Simulation summary

## Tl2CeSe2Cl2 (space group #139)
r²SCAN+rVV10 shifted to the HSE06 gap results
calculated onset energy in excess of the band gap E_g: 0.04 eV
photon energy at which the direct absorption coefficient reaches 10 μm⁻¹: 1.97 eV
coefficient of direct absorption for 589 nm light: 14 per μm
maximum theoretical PV efficiency for a 0.5-micrometer-thick absorber (direct absorption only): 31.8 %

## CoPt5 intermetallic (space group #12)
r2SCAN meta-GGA results
atomic volume: 14.8 A^3/atom